At the PET-MAD-S 1.6 (machine-learned potential) level, tetragonal SiRuGe (P4/nmm) shows a c44 of 62.58 GPa, a Voigt-Reuss-Hill Poisson ratio ν_VRH of 0.278, a polycrystalline longitudinal sound velocity of 5.665 km/s, a polycrystalline shear wave velocity of 3.139 km/s and a Debye temperature from elastic constants of 421.0 K.